Computed values

compound  symmetry  system  method  result
SrCa2Zn2Ga2  R-3m  -  DFT-HSE06  N(E) within ~0.2 eV of EF 0.278 states/eV per atom
GaTi4B2S  P-6m2, No. 187  -  DFT-HSE06  N(E) within ~0.2 eV of EF 0.351 states/eV per atom
Ag2Ru4WTa  C2/m, No. 12  -  DFT-r2SCAN  N(E) within ~0.2 eV of EF 0.758 states/eV per atom
InCu2Sr2  Immm, No. 71  -  DFT-r2SCAN  N(E) within ~0.2 eV of EF 0.485 states/eV per atom; unscreened plasma energy averaged over polarisation directions 3.750 eV; directionally averaged resistivity–mean free path product 21.78 10⁻¹⁶ Ω m²
Ga2Al3P2N3  R3m  -  r2SCAN+SOC  N(E) within ~0.2 eV of EF 0.059 states/eV per atom
La2P  I41/amd, No. 141  -  r2SCAN+SOC  N(E) within ~0.2 eV of EF 1.188 states/eV per atom
AgAuPdY  I-4m2, No. 119  -  DFT-PBEsol  N(E) within ~0.2 eV of EF 0.402 states/eV per atom; Fermi-surface average of vF 5.178 10⁵ m/s; Voigt–Reuss–Hill shear modulus 40.39 GPa; Hill Young's modulus EH 109.2 GPa; elastic modulus C11 151.3 GPa; elastic modulus C12 101.4 GPa
Cu3Hg2S3Te2  R3m, No. 160  -  DFT-PBEsol  N(E) within ~0.2 eV of EF 0.582 states/eV per atom
Pd5In  P-62m  -  AM05  N(E) within ~0.2 eV of EF 0.782 states/eV per atom
phi-In2Ag  -  under 0.5 GPa pressure  HISS  N(E) within ~0.2 eV of EF 0.303 states/eV per atom
Ga5N4As  I-4m2, No. 119  -  DFT (LDA)  N(E) within ~0.2 eV of EF 0.081 states/eV per atom
RuScK2O6  Amm2, No. 38  -  revTPSS  N(E) within ~0.2 eV of EF 0.397 states/eV per atom; spin polarization P close to the Fermi level -41.98 %; maximum site-projected spin moment 0.526 μ_B